First-principles data

crystal & space group & case & functional & remark & result \\
\hline
gaseous Si(SiMe3)Cl3 & - & name: trichloro(trimethylsilyl)silane & PBE0-D3(BJ)//ωB97X-D3(BJ) & not checked against measurements & adiabatic electron affinity EA_ad 0.49 eV; vertical detachment energy (VDE) of the anion 2.60 eV \\
zinc-blende aluminum arsenide & F-43m, cubic & silicon in an interstitial position (Si_i), chemical potentials referenced to the elemental phases & r2SCAN with HSE06 band edges & a lower state may be missing; not checked against measurements & midgap formation energy 3.92 eV; lowest-formation-energy charge state at midgap 2 e \\
wurtzite AlN & P63mc & interstitial C & r2SCAN & the spin is unsure; a lower state may be missing & N_unpaired (q = +4) 0.0; N_unpaired (q = +2) 0.0; N_unpaired (q = +1) 1; N_unpaired (q = 0) 2; N_unpaired (q = -1) 1; N_unpaired (q = -2) 0.0 \\
ion-pair production in the gas phase (e + LaOF → LaF⁺ + O⁻ + e) & - & - & PBE0-D3(BJ)//ωB97X-D3(BJ) & not checked against measurements & thermodynamic threshold energy at 0 K 11.36 eV \\
Lu5Pb3 & P63/mcm, hexagonal & cell and coordinates from the r²SCAN meta-GGA & PBEsol & - & (ρ₀λ)_a, constant mean free path 48.0 ×10⁻¹⁶ Ω m²; ρλ along the c axis at constant λ 30.3 ×10⁻¹⁶ Ω m²; resistivity scaling figure of merit ρλ (constant-λ approximation, from orientation-averaged σ) 40.2 ×10⁻¹⁶ Ω m² \\
carbon & Fd-3m, cubic & substitutional indium dopant (InC) & HSE06 & not converged with the cell's size; not checked against measurements & zero-phonon line for electron capture in charge state 0 3.72 eV; E_rel (e⁻ capture at q = 0) 0.15 eV; mean phonon energy ħω for electron capture at q = 0 137 meV; lower bound on the HR factor for electron capture at charge 0 1.1; classical activation energy for non-radiative electron capture by a centre of charge 0 21.27 eV; luminescence peak if a centre of charge 0 captures an electron radiatively 3.57 eV \\
a-Si3N4 slab terminated by NH2 (4.3 nm⁻²) and NH (4.3 nm⁻²) & - & reaction N-H* + Mo(MeCp)(CO)2(NO) → N-Mo(CO)2(NO)* + MeCpH (Mo(MeCp)(CO)2(NO) = dicarbonyl(methylcyclopentadienyl)(nitrosyl)molybdenum) at a full inhibitor layer of acetic acid (bound by AcOH + NH2* → C2H3O2* + NH3; 4.3 per nm²), surface cell area 1.16 nm² & r2SCAN+rVV10 & one patch of a glass that a learned potential made; the slab has a lower form & TS bond length of the reacting H–C pair 1.47 Å; TS bond length of the reacting Mo–N pair 2.36 Å; TS bond length of the reacting N–H pair 1.39 Å; shortest of the 5 reacting Mo–C distances at the transition state 2.58 Å; r_TS(Mo–C), longest of 5 reacting contacts 3.41 Å \\
initially bare Al(110), after adsorbing 2.2 S per nm² & - & 0.90 nm² cell & r2SCAN+rVV10 & from a provisional projection & ICOHP_avg,before of retained Al–Al back bonds for surface Al that ends up bonded to 1 added S -2.03 eV; ICOHP_avg,after of retained Al–Al back bonds for surface Al coordinated by 1 added S -1.79 eV \\
(CH3)2NNH2 on Rh(111) & - & - & detailed balance with unit sticking on r2SCAN+rVV10//rev-vdW-DF2 & the same calculation in rev-vdW-DF2 missed its lab check on binding energies; the slab's lower magnetic state isn't used & log10(k_d/s⁻¹) for desorption at 200 °C -2.4; log10(k_d/s⁻¹) for desorption at 300 °C 1.1; log10(k_d/s⁻¹) for desorption at 400 °C 3.5 \\
one Hf-for-Si substitution 4.5 Å deep in CoSi2(111) with Si termination & - & - & r2SCAN+rVV10 on rescaled rev-vdW-DF2 geometries & the same calculation in rev-vdW-DF2 missed its lab check on pure metals; the thin clean slab is slightly more stable with its upper planes slid & E_f(Hf_Si) with respect to solid Hf and Si 0.59 eV; impurity segregation energy, E(this site) − E(same site type 6.1 Å deep) 0.00 eV \\
the reaction Ir(Me-amd)(CO)* → Ir(CO)* + Me-amd* on Al/Ir-terminated IrAl(110) & - & Me-amd: N,N'-dimethylacetamidinate & harmonic transition-state theory on r2SCAN+rVV10//rev-vdW-DF2 & the same calculation in rev-vdW-DF2 missed its lab check on barriers & log10 of the forward rate constant in s⁻¹ at 200 °C 7.2; log10 of the forward rate constant in s⁻¹ at 300 °C 8.2; log10 of the forward rate constant in s⁻¹ at 400 °C 8.9; log10 of the reverse rate constant in s⁻¹ at 300 °C, per site at unit coverages 12.1 \\
zinc-blende silicon carbide & - & arsenic in an interstitial position (As_i) & DD-RSH-CAM & the guest may have taken a host atom's site & distance between As and its nearest neighbor C in the +5 charge state 1.90 Å; distance between As and its nearest neighbor Si in the +2 charge state 2.20 Å; distance between As and its nearest neighbor Si in the +1 charge state 2.21 Å; distance between As and its nearest neighbor Si in the 0 charge state 2.20 Å \\
[Ge(C2H5O2)(OH)3](aq) & - & tetrahedral, singlet, ligand bound by 1 alcohol O, protonated at alcohol O; ligand, in any protonation state: ethylene glycol & ωB97M-V/SMD//B3LYP-D4 with no outer waters & - & IAO charge on Ge 1.76 e; intrinsic atomic orbital charge on the ethylene glycol ligand -0.38 e; IAO charge per coordinated OH group (avg.) -0.46 e; highest IAO charge on any H atom 0.417 e \\
wurtzite ZnO co-doped with Na (4.17% of cation sites) and Ga (4.17% of cation sites) & - & zero external stress, random alloy modelled by one Zn44Na2Ga2O48 SQS & PBEsol & not checked against measurements & electromechanical coupling coefficient k_t² 7.1 % \\
gaseous TaF4(OSiMe3)⁺ & - & doublet, rearranged, cation of: tetrafluoro(trimethylsiloxo)tantalum & ωB97X-D3(BJ) & - & minimum Ta-F distance 1.832 Å; tantalum–oxygen distance 1.852 Å \\
diamond cubic silicon & Fd-3m, cubic & substitutional sulfur dopant (SSi), charge +1, spin 1/2, about C3v symmetry, nucleus: Si with 4 Si at 2.36 Å, 5.87 Å from the atom with the most spin, mean of 9 alike & PBEsol on HSE06 geometries & the isotropic part lacks core polarization & ²⁹Si isotropic hyperfine coupling constant -13.8 MHz; ²⁹Si anisotropic HFCC A_aniso (A∥ = A_iso + 2A_aniso) -0.39 MHz \\